We ran r²SCAN+rVV10 on an M-phase (P21/c) HfO2 (111) film with 5 layers of metal ions and vacuum on both sides (3 NH3 adsorbed on each surface per 49 Å² cell) (remark: not checked against measurements) and found that its surface relaxation of the metal-layer spacing d_1,2 compared with the bulk crystal (first layer outermost, mean of both surfaces) is 0.0 % and its surface relaxation of the metal-layer spacing d_2,3 compared with the bulk crystal (first layer outermost, mean of both surfaces) is 0.2 %.
When an unsupported 6-cation-layer ZrO2 (010) slab cleaved from the antipolar Pbca phase (top and bottom surfaces each with 5 H2O added per 51 Å², Miller indices of the 10.1 × 5.3 × 5.1 Å cell) is calculated with r²SCAN+rVV10 (remark: not checked against measurements), the surface relaxation of the metal-layer spacing d_1,2 compared with the bulk crystal (first layer outermost, mean of both surfaces) is 0.6 %, the surface relaxation of the metal-layer spacing d_2,3 compared with the bulk crystal (first layer outermost, mean of both surfaces) is 0.0 % and the surface relaxation of the metal-layer spacing d_3,4 compared with the bulk crystal (first layer outermost, mean of both surfaces) is 0.0 %.
When a free-standing (110) film of 8 cation layers cut from monoclinic (P21/c) Hf0.5Zr0.5O2 (Hf and Zr in alternate planes, with 4 H2O taken up on each face per 38 Å² cell) is calculated with r²SCAN+rVV10 (remark: not checked against measurements; some molecules are loosely bound and turn easily; sensitive to the arrangement of H), the deviation of the cation interplanar spacing d_1,2 from its bulk value (planes indexed from the higher-vacuum-level surface) is 2.4 %, the deviation of the cation interplanar spacing d_2,3 from its bulk value (planes indexed from the higher-vacuum-level surface) is -1.5 %, the deviation of the cation interplanar spacing d_3,4 from its bulk value (planes indexed from the higher-vacuum-level surface) is 1.5 %, the deviation of the cation interplanar spacing d_4,5 from its bulk value (planes indexed from the higher-vacuum-level surface) is -0.8 %, the deviation of the cation interplanar spacing d_5,6 from its bulk value (planes indexed from the higher-vacuum-level surface) is 1.5 % and the deviation of the cation interplanar spacing d_6,7 from its bulk value (planes indexed from the higher-vacuum-level surface) is -1.4 %.